Simulation summary

HSE06 predicts that a (110) slab of BeSiSb2 (No. 122) (8.2 Å thick) has an IP of 5.09 eV.

HSE06 gives a (11-20) slab of MoZnN2 (No. 186) (4.3 Å thick) an IP of 5.14 eV.

r2SCAN predicts that a neutral missing Hf atom (v_Hf) (site 1 of 2) in a sheet of PtHf3S8 (36 atoms/cell) has an IP of 5.96 eV.

HSE12s gives a (100) slab of tetragonal perovskite cesium strontium chloride (3.9 Å thick) an IP of 7.40 eV.

r2SCAN+D3(BJ)-ATM predicts that a (110) slab of calcium pyrovanadate (No. 12) (16.7 Å thick) has an IP of 7.10 eV.

HSE06 predicts that a (110) slab of RhAsS (No. 198) (8.1 Å thick) has an IP of 4.67 eV.

r2SCAN+D3(BJ)-ATM gives a (11-20) slab of In2Zn2O5 (No. 160) (6.9 Å thick) an IP of 5.85 eV.

PBEsol predicts that the (0001) surface of BeO (P63/m) (6.9 Å film) has an IP of 7.48 eV.

sX-LDA predicts that a (010) slab of MnSbS2Cl (No. 62) (7.5 Å thick) (remark: not the ground state) has an IP of 6.62 eV.

HSE12s predicts that a (010) slab of InCdAgSe3 (No. 8) (4.3 Å thick) has an IP of 6.14 eV.

TASK gives a sheet of Bi2S2Se (R-3m) (1 layer) an IP of 6.73 eV.

HSE06 predicts that a (11-20) slab of CdPb2Te3 (No. 164) (11.1 Å thick) has an IP of 5.14 eV.

LDA gives a (010) slab of scandium sesquisulfide (No. 70) (5.1 Å thick) an IP of 5.95 eV.

r2SCAN+D3(BJ)-ATM gives P substituting for Se in a sheet of MoSSe (1 in 12) an IP of 5.78 eV.

BEEF-vdW gives a (010) slab of AuLiS2 (No. 12) (12.4 Å thick) an IP of 5.14 eV.

HSE06+D3 gives a free-standing 2D crystal of PbCa2I6 (No. 162) (thickness of 3 layers) an IP of 6.94 eV.